Simulation summary

Calculations on FeCu3O6 (Cmmm) with r2SCAN+U yield an electron DOS effective mass of 1.3 m_e, a N_c at 300 K of 3.9e+19 per cm³, an energy offset of the next same-spin conduction band of 0.04 eV, a hole eff. mass of 1.8 m_e, an effective hole mass for density of states calculations of 2.4 m_e and an effective valence band density of states (300 K) of 9.5e+19 per cm³.
With DFT (r2SCAN), we obtain for Na2HAt (P4/nmm) an electron DOS effective mass of 0.50 m_e, a N_c at 300 K of 8.9e+18 per cm³, a gap to the next-higher conduction band of 0.81 eV, a hole eff. mass of 1.3 m_e, an effective hole mass for density of states calculations of 1.6 m_e and an effective valence band density of states (300 K) of 5.1e+19 per cm³.
With r2SCAN+rVV10, we obtain for C8H8Cl2N4Pd (P-1) an electron DOS effective mass of 2.6 m_e, a N_c at 300 K of 1e+20 per cm³, a gap to the next-higher conduction band of 0.13 eV, a hole eff. mass of 12 m_e, an effective hole mass for density of states calculations of 12 m_e and an effective valence band density of states (300 K) of 1.1e+21 per cm³.
Calculations on Yb3AgO6 (P-1) with DFT (r2SCAN) yield an electron DOS effective mass of 19 m_e, a N_c at 300 K of 2.1e+21 per cm³, an energy offset of the next same-spin conduction band of 0.00 eV, a hole eff. mass of 5.5 m_e, an effective hole mass for density of states calculations of 7.3 m_e and an effective valence band density of states (300 K) of 5e+20 per cm³.
With DFT (r2SCAN), we obtain for SrBa3Sb2O9 (P-1) an electron DOS effective mass of 0.44 m_e, a N_c at 300 K of 7.3e+18 per cm³, a gap to the next-higher conduction band of 0.65 eV, a hole eff. mass of 9.4 m_e, an effective hole mass for density of states calculations of 8.7 m_e and an effective valence band density of states (300 K) of 6.4e+20 per cm³.
Calculations on FrK2HoP2O8 (P-3m1) with DFT (r2SCAN) yield an electron DOS effective mass of 0.43 m_e, a N_c at 300 K of 7.2e+18 per cm³, a gap to the next-higher conduction band of 0.44 eV, a hole eff. mass of 5.5 m_e, an effective hole mass for density of states calculations of 11 m_e and an effective valence band density of states (300 K) of 8.6e+20 per cm³.
Calculations on Zr4YLa3O14 (R-3m) with DFT (r2SCAN) yield an electron DOS effective mass of 0.96 m_e, a N_c at 300 K of 2.3e+19 per cm³, a gap to the next-higher conduction band of 0.73 eV, a hole eff. mass of 1.9 m_e, an effective hole mass for density of states calculations of 5.3 m_e and an effective valence band density of states (300 K) of 3.1e+20 per cm³.
With r2SCAN+U, we obtain for WCa2K3O6 (C2/m) an electron DOS effective mass of 3.5 m_e, a N_c at 300 K of 1.7e+20 per cm³, an energy offset of the next same-spin conduction band of 0.14 eV, an effective hole mass for density of states calculations of 24 m_e, an effective valence band density of states (300 K) of 2.9e+21 per cm³ and an E(VB) − E(VB−1) in the spin channel of the valence-band maximum of 2.22 eV.
With r2SCAN+U, we obtain for CaV2O4 (P1) an electron DOS effective mass of 7.9 m_e, a N_c at 300 K of 5.6e+20 per cm³, an energy offset of the next same-spin conduction band of 0.02 eV, an absolute energy difference between the majority- and minority-spin conduction band edges of 0.40 eV, a hole eff. mass of 9.4 m_e and an effective hole mass for density of states calculations of 3.9 m_e.
With DFT (r2SCAN), we obtain for HgBiRbF6 (P312) an electron DOS effective mass of 16 m_e, a N_c at 300 K of 1.6e+21 per cm³, a gap to the next-higher conduction band of 1.61 eV, a hole eff. mass of 9.3 m_e, an effective hole mass for density of states calculations of 16 m_e and an effective valence band density of states (300 K) of 1.7e+21 per cm³.
With DFT (r2SCAN), we obtain for KCuSe (P63/mmc) an electron DOS effective mass of 0.16 m_e, a N_c at 300 K of 1.6e+18 per cm³, a gap to the next-higher conduction band of 0.82 eV, a hole eff. mass of 0.50 m_e, an effective hole mass for density of states calculations of 1.5 m_e and an effective valence band density of states (300 K) of 4.4e+19 per cm³.
Calculations on W4Mn4La3Sr5O24 (P1) with r2SCAN+U yield an electron DOS effective mass of 1.1 m_e, a N_c at 300 K of 2.9e+19 per cm³, an energy offset of the next same-spin conduction band of 0.09 eV, an absolute energy difference between the majority- and minority-spin conduction band edges of 0.24 eV, a hole eff. mass of 7.9 m_e and an effective hole mass for density of states calculations of 6.2 m_e.
With r2SCAN+U, we obtain for titanium sesquioxide (Cm) an electron DOS effective mass of 2.7 m_e, a N_c at 300 K of 1.1e+20 per cm³, an energy offset of the next same-spin conduction band of 0.22 eV, a hole eff. mass of 6.6 m_e, an effective hole mass for density of states calculations of 9.0 m_e and an effective valence band density of states (300 K) of 6.7e+20 per cm³.
Calculations on Rb2AcPuTe4 (P2/m) with r2SCAN+rVV10 yield an electron DOS effective mass of 16 m_e, a N_c at 300 K of 1.5e+21 per cm³, an energy offset of the next same-spin conduction band of 0.01 eV, a hole eff. mass of 4.2 m_e, an effective hole mass for density of states calculations of 3.1 m_e and an effective valence band density of states (300 K) of 1.4e+20 per cm³.
With r2SCAN+U, we obtain for NdCeO2Cl2 (P4mm) an electron DOS effective mass of 1.2 m_e, a N_c at 300 K of 3.4e+19 per cm³, an energy offset of the next same-spin conduction band of 0.37 eV, an absolute energy difference between the majority- and minority-spin conduction band edges of 0.48 eV, a hole eff. mass of 27 m_e and an effective hole mass for density of states calculations of 11 m_e.
With r2SCAN+rVV10, we obtain for C11H11N3 (C2) an electron DOS effective mass of 4.4 m_e, a N_c at 300 K of 2.3e+20 per cm³, a gap to the next-higher conduction band of 0.11 eV, a hole eff. mass of 10 m_e, an effective hole mass for density of states calculations of 9.8 m_e and an effective valence band density of states (300 K) of 7.8e+20 per cm³.
Calculations on BaHf15O31 (P1) with DFT (r2SCAN) yield an electron DOS effective mass of 6.6 m_e, a N_c at 300 K of 4.3e+20 per cm³, a gap to the next-higher conduction band of 0.72 eV, a hole eff. mass of 5.4 m_e, an effective hole mass for density of states calculations of 5.7 m_e and an effective valence band density of states (300 K) of 3.4e+20 per cm³.
Calculations on CrSnSbO6 (P-31c) with r2SCAN+U yield an electron DOS effective mass of 0.32 m_e, a N_c at 300 K of 4.6e+18 per cm³, an energy offset of the next same-spin conduction band of 1.46 eV, a hole eff. mass of 4.1 m_e, an effective hole mass for density of states calculations of 5.2 m_e and an effective valence band density of states (300 K) of 3e+20 per cm³.
With DFT (r2SCAN), we obtain for Nb3Ba2TlO10 (P4/mmm) an electron DOS effective mass of 0.88 m_e, a N_c at 300 K of 2.1e+19 per cm³, a gap to the next-higher conduction band of 0.48 eV, a hole eff. mass of 2.2 m_e, an effective hole mass for density of states calculations of 4.0 m_e and an effective valence band density of states (300 K) of 2e+20 per cm³.
Calculations on Ag3US4 (P2/c) with DFT (r2SCAN) yield an electron DOS effective mass of 8.7 m_e, a N_c at 300 K of 6.5e+20 per cm³, an energy offset of the next same-spin conduction band of 0.00 eV, a hole eff. mass of 0.57 m_e, an effective hole mass for density of states calculations of 1.9 m_e and an effective valence band density of states (300 K) of 6.5e+19 per cm³.
Calculations on PdSrS2 (Cmcm) with DFT (r2SCAN) yield an electron DOS effective mass of 1.3 m_e, a N_c at 300 K of 3.9e+19 per cm³, a gap to the next-higher conduction band of 0.77 eV, a hole eff. mass of 1.9 m_e, an effective hole mass for density of states calculations of 6.6 m_e and an effective valence band density of states (300 K) of 4.2e+20 per cm³.
With r2SCAN+U+rVV10, we obtain for CrCs2Cl5 (P4/mmm) an electron DOS effective mass of 5.3 m_e, a N_c at 300 K of 3.1e+20 per cm³, an energy offset of the next same-spin conduction band of 1.04 eV, a hole eff. mass of 2.9 m_e, an effective hole mass for density of states calculations of 4.3 m_e and an effective valence band density of states (300 K) of 2.3e+20 per cm³.
With r2SCAN+rVV10, we obtain for C8H8Cu2Mo4N4O13 (P-1) an electron DOS effective mass of 13 m_e, a N_c at 300 K of 1.2e+21 per cm³, a gap to the next-higher conduction band of 0.22 eV, an in-plane hole effective mass of 43 m_e, an effective hole mass for density of states calculations of 14 m_e and an effective valence band density of states (300 K) of 1.3e+21 per cm³.
With DFT (r2SCAN), we obtain for Mg2Cu3SbO6 (R-3c) an electron DOS effective mass of 0.68 m_e, a N_c at 300 K of 1.4e+19 per cm³, a gap to the next-higher conduction band of 0.80 eV, a hole eff. mass of 3.9 m_e, an effective hole mass for density of states calculations of 8.8 m_e and an effective valence band density of states (300 K) of 6.6e+20 per cm³.